- AlTi₄N₃ MAX phase: r2SCAN, for the best-conducting or the mean polarisation (remark: above a zero of ε1 at 1.24 eV that is too damped to count) lowest plasmon resonance energy (max-conductivity or avg. polarization) 13.58 eV
- Zr₅Te₄ (I4/m, tetragonal): r2SCAN, for the best-conducting or the mean polarisation lowest plasmon resonance energy (max-conductivity or avg. polarization) 18.21 eV
- KCu₂S₂ (Pnnm, orthorhombic), wavelength: 633, thickness: 10: r2SCAN, for the best-conducting or the mean polarisation lowest plasmon resonance energy (max-conductivity or avg. polarization) 2.06 eV
- BaSnGe4 (P6/mmm): r2SCAN, for the best-conducting or the mean polarisation lowest plasmon resonance energy (max-conductivity or avg. polarization) 12.87 eV
- CuAl₂ (copper dialuminide) (Pnma, orthorhombic), wavelength: 633, thickness: 10: r2SCAN, for the best-conducting or the mean polarisation lowest plasmon resonance energy (max-conductivity or avg. polarization) 17.25 eV
- NbN (Fm-3m): r2SCAN, for the best-conducting or the mean polarisation lowest plasmon resonance energy (max-conductivity or avg. polarization) 16.24 eV
- BiSb (bismuth antimonide) (R-3m, rhombohedral): r2SCAN+rVV10, for the best-conducting or the mean polarisation lowest plasmon resonance energy (max-conductivity or avg. polarization) 14.67 eV
- AuZnAl (F-43m): r2SCAN, for the best-conducting or the mean polarisation lowest plasmon resonance energy (max-conductivity or avg. polarization) 3.03 eV